Computed values

1. Zn₂BeF₆ [C222]: r²SCAN electron band mass 0.70 m0
2. ordered W₀.₅Mo₀.₅(0 0 1) slab [Imma], 4.5 Å film: DFT-LDA (remark: doubtful: it includes the strain energy of another functional's geometry) surface energy 3.24 J/m2
3. ScInN2 [R-3m]: DFT-LDA calculated width of the largest electronic gap close to EF 1.753 eV, calculated energy gap between occupied and unoccupied states 1.753 eV
4. AlCuNi [P3m1]: GGA-PBEsol D(E) averaged from about 0.2 eV below to about 0.2 eV above EF 0.540 states/eV per atom, mean Fermi speed 4.878 10⁵ m/s
5. Li2HfF6 [P-31m], neutral Hf-on-Li antisite, 27-atom cell: GGA-PBE average outward displacement of the defect's nearest neighbors -0.001 angstrom, largest atomic shift in the host crystal 0.931 angstrom
6. SnCdO₃(0 0 1) slab [C2/m], 14.1 Å film: LAK (remark: doubtful: it includes the strain energy of another functional's geometry) surface energy 1.12 J/m2
7. ordered Cd₀.₅Zn₀.₅Cl₂ [C2/m], freestanding sheet, 1 layer: r2SCAN+D3(BJ) (remark: doubtful: it includes the strain energy of another functional's geometry) enthalpy of formation -1.31 eV per atom
8. ordered Mg₀.₅Cd₀.₅Te [P3m1], neutral Cd-on-Mg antisite (Cd_Mg), 36-atom cell, from the pure elements: GGA-PBEsol formation energy E_f 0.90 eV